Formula & Case & Method & Remark & Result \\
\hline
the gas-phase reaction IrI3 + H2 → IrHI2 + HI & - & r²SCAN-D4//PBE0-D3(BJ) & not checked against measurements; a ground state's spin is unsure & ΔH_rxn at 298 K 33.7 kJ/mol \\
the gas-phase reaction Ge(OMe)4 + HF → GeF(OMe)3 + MeOH & - & ωB97M(2)//PBE0-D3(BJ) & not checked against measurements & ΔH_rxn at 298 K -24.1 kJ/mol \\
the gas-phase reaction Ge(nBu)Cl3 → GeHCl3 + C4H8 & C4H8: 1-butene & ωB97M-V//PBE0-D3(BJ) & not checked against measurements & ΔH_rxn at 298 K 134.3 kJ/mol; reaction Gibbs energy, ΔrG, at T = 298 K and p = 1 bar 85 kJ/mol; reaction Gibbs energy, ΔrG, at T = 500 K and p = 1 bar 49 kJ/mol; reaction Gibbs energy, ΔrG, at T = 700 K and p = 1 bar 12 kJ/mol \\
gas-phase reaction InH2(nPr) → InH3 + propene & - & ωB97M(2)//PBE0-D3(BJ) & not checked against measurements & ΔH_rxn at 298 K 92.6 kJ/mol \\
SiHCl2 + SiCl4 abstraction channel of the gas-phase SiHCl3 + SiCl3 reaction & - & r²SCAN-D4//ωB97X-D3(BJ) & - & ΔrH(298 K) 6.6 kJ/mol \\
gas-phase reaction cyclo[CH2CHCHCH2CHCHCHCH] → cyclo[CHCHCHCHCHCHCHCH] + H2 & - & CCSD(T)//PBE0-D3(BJ) & not checked against measurements & ΔrH(298 K) 93.4 kJ/mol \\
gas-phase reaction CH3C(O)CHCCH2 → CH2CCHCO + CH3 & - & optB88-vdW//PBE0-D3(BJ) & not checked against measurements & ΔrH(298 K) 342.6 kJ/mol \\
the gas-phase reaction Ge(NEt2)4 + HF → GeF(NEt2)3 + HNEt2 & - & ωB97M(2)//PBE0-D3(BJ) & not checked against measurements & ΔH_rxn at 298 K -69.9 kJ/mol \\